Calculated properties

## a free-standing (001) film of 6 cation layers cut from antipolar orthorhombic (Pbca) Hf0.5Zr0.5O2, indexed on a 10.0 × 5.2 × 5.1 Å cell, Hf and Zr in alternate planes, bare
r2SCAN+rVV10 results
remark: the same calculation in HSE06 missed its lab check; the k-mesh can miss a band edge
ionisation energy (from the bulk band edge, mean of both faces): 7.34 eV